formula & functional & remark & log10 of the forward rate constant in s⁻¹ (200 °C) & log10 of the forward rate constant in s⁻¹ (300 °C) & log10 of the forward rate constant in s⁻¹ (400 °C) & log10 of the backward rate constant in s⁻¹ (300 °C, per site at unit coverages) \\
\hline
decomposition of adsorbed OCHCC(O)O to adsorbed CC(O)O and adsorbed HCO on the Ir(100) surface & harmonic transition-state theory on RPBE//rev-vdW-DF2 & - & 3.1 & 4.9 & 6.1 & 3.5 \\
CF₃* → CF₂* + F* on Rh(100) & harmonic transition-state theory on r2SCAN+rVV10//rev-vdW-DF2 & the same calculation in rev-vdW-DF2 missed its lab check on barriers & 9.3 & 10.0 & 10.4 & 3.9 \\